{"compound": "Pb5Cu2Se6 (lead copper selenide)", "space_group": "No. 99", "method": "HSE06", "computed E_gap [eV]": 0.72}
{"compound": "BiIO7Se", "space_group": "No. 14", "method": "r²SCAN+rVV10", "computed E_gap [eV]": 3.73}